Calculated properties

Calculations on a (100) slab of orthorhombic Ti3MoIr2 (Cmmm) (10.9 Å thick film) with N12 (remark: doubtful: it includes the strain energy of another functional's geometry) yield a surface energy of 2.66 J m⁻². Calculations on Cr substituting for Zr in BaZrO3 (I4/mcm) (1 in 8) with DFT-PBEsol yield a cell spin magnetic moment of 2 Bohr magnetons and a largest on-site spin moment of 1.696 Bohr magnetons. With DFT-r2SCAN, we obtain for orthorhombic TiV4Mo (Cmmm) a crystal density of 6.780 g cm⁻³, a nearest-neighbor distance averaged over all atoms of 2.558 Å, an a-axis lattice constant of 4.289 Å, a b of 12.98 Å, a length of lattice vector c of 3.057 Å and an average nearest-neighbor distance around V (CN = 8) of 2.629 Å. Calculations on orthorhombic BaCaCdAs2 (Cmc21) with PET-OMat-S (machine-learned potential) yield a bulk modulus B0 of 40 GPa. Calculations on a (11-20) slab of trigonal GaPbIO6 (P312) (5.2 Å thick film) with DFT-PBEsol yield an ionization energy of 6.51 eV. Calculations on ScHfZn2 (P4/mmm) with MS1 yield a density of states within about 0.2 eV of the Fermi energy of 0.748 states/eV per atom and a Fermi-surface average of vF of 2.946 10⁵ m/s. With DFT-r2SCAN, we obtain for a neutral vacant Se site (site 1 of 3) in monoclinic Cd5S2Se3 (Cm) (30-atom simulation cell, with respect to the elemental phases) a formation enthalpy of 2.99 eV. Calculations on a Zn atom occupying an Au lattice site (site 1 of 2) in tetragonal BaLaAu4 (I-4m2) (1 out of 20) with DFT-r2SCAN yield a density of states within about 0.4 eV of the Fermi energy of 0.507 states/eV per atom.